DFT results

DFT (r2SCAN) gives a (010) slab of V6Mo2Mn (C2/m, #12) (8.5-Å-thick slab) a density of states within about 0.2 eV of the Fermi energy of 0.993 states/eV per atom.
DFT (r2SCAN) gives ScInCS (P2/m, #10) a density of states within about 0.4 eV of the Fermi energy of 0.162 states/eV per atom and an energy relative to the composition-weighted average of Sc2CS and In2CS in their R-3m forms of 25.13 meV atom⁻¹.
hybrid DFT (HSE06) predicts that Hf4Ti4C5 (R3m, #160) (remark: doubtful: the average over energy may be far from the value at the Fermi level itself, and can even change the other way) has a density of states within about 0.4 eV of the Fermi energy of 0.326 states/eV per atom.
OFR2 gives a (11-20) slab of CrRu3 (P-6m2, #187) (8.0-Å-thick slab) a density of states within about 0.2 eV of the Fermi energy of 1.139 states/eV per atom.
PBEsol+DMFT predicts that Co2Pt4Ni3 (C2/m, #12) has a largest local d moment surviving at long times in the paramagnet of 1.369 μB, a max. d-shell μ_inst of 1.821 μB and a mass enhancement m*/m of 2.458.
PBEsol+D3(BJ) gives the (010) surface of Bi3PS3 (P21/m) (4.1 Å film) an ionization potential of 5.18 eV.
r2SCAN+D3(BJ) predicts that a (010) slab of YTaN2O (Pmc2_1, #26) (6.1-Å-thick slab) has an electron affinity of 3.42 eV.
hybrid DFT (HSE06) gives a neutral H interstitial in CaMnOS (Cmc21) (32-atom cell) (remark: not the ground state) a maximum change in position of a host atom of 0.287 Å.
DFT (LDA) predicts that a (10-10) slab of SnGe (P6_3mc, #186) (d_slab = 3.7 Å, hydrogen termination) has a calculated energy band gap of 1.25 eV.
DFT-PBEsol predicts that Ta_Pb in B1 lead sulphide (1 out of 16) (remark: doubtful: the moment doesn't fit the electron count, so bands are partly filled on this k-mesh) has a calculated width of the largest electronic gap close to E_F of 0.803 eV and a calculated energy gap between occupied and unoccupied states of 0.000 eV. Experiment gives undoped PbS (Fm-3m) a band gap of 0.42 eV (300 K).
DFT-PBEsol gives ZnCdSi2As4 (C2) a hole effective mass (harmonic mean over directions) of 0.152 m_e and an energy relative to the composition-weighted average of ZnSiAs2 and CdSiAs2 in their I-42d forms of 9.168 meV atom⁻¹.
DFT (r2SCAN) predicts that a (010) slab of Rh2O3(II)-type indium sesquioxide (8.3-Å-thick slab) has an ionization potential of 6.52 eV. Measurements on In2O3 (Ia-3) find an ionisation energy of 8.15 eV.
hybrid DFT (HSE06) gives Sr2AlGeAs (P-1, #2) a calculated width of the largest electronic gap close to E_F of 0.607 eV and a calculated energy gap between occupied and unoccupied states of 0.607 eV.
DFT-PBEsol predicts that a (100) slab of ZrRuPdGa (I-4m2, #119) (8.4-Å-thick slab) has a calculated energy band gap of 0.00 eV.
DFT (r2SCAN) predicts that La4Y3AlO12 (P-1, #2) has a D_calc of 6.067 g cm⁻³, a ⟨d_NN⟩ of 2.157 Å, an a-axis lattice constant of 5.734 Å, a b lattice parameter of 5.927 Å, a length of lattice vector c of 8.387 Å and a mean nearest-neighbour (NN) distance of yttrium for a coordination number of 6 of 2.246 Å.
hybrid DFT (HSE06) predicts that Nb_Pt in L12 Pt3Ag (1 out of 24) has a density of states within about 0.4 eV of the Fermi energy of 0.537 states/eV per atom.